Within HSE06, Ga/P co-substituted Pca2₁ Hf0.5Zr0.5O2 (Ga on 3.12% of cation sites, P on 3.12% of cation sites) (unstressed, one Hf15Zr15GaPO64 special quasi-random structure, single-domain, long axis labelled 1, positive 3 along the polarization relative to the fluorite parent phase) (remark: not checked against measurements) is found to have an e33 of -1.60 C/m2, an e31 of -2.69 C/m2, an e32 of -2.02 C/m2, an e15 of -0.36 C/m2 and an e24 of 0.58 C/m2.